Simulation summary

A neutral oxygen vacancy defect (site 2 of 4) in Ti3GeO8 (P-4m2) (48 atoms/cell) was studied in r2SCAN meta-GGA, where its calculated widest gap near the Fermi level equals 2.067 eV and its calculated gap between filled and empty levels equals 0.000 eV.

InGa2As3 (Pmm2) was studied in r2SCAN+SOC, where its calculated widest gap near the Fermi level equals 0.382 eV and its calculated gap between filled and empty levels equals 0.382 eV.

A neutral sulfur vacancy defect (site 2 of 6) in Cd2Zn5S6Te (R3m) (42 atoms/cell) was studied in PBE0, where its calculated widest gap near the Fermi level equals 1.572 eV and its calculated gap between filled and empty levels equals 1.572 eV.

Aluminum-site lead (site 3 of 7) in GaAl7P4As4 (Cm) (with 7.14% lead) was studied in HSE06 hybrid DFT, where its calculated widest gap near the Fermi level equals 1.115 eV and its calculated gap between filled and empty levels equals 0.000 eV.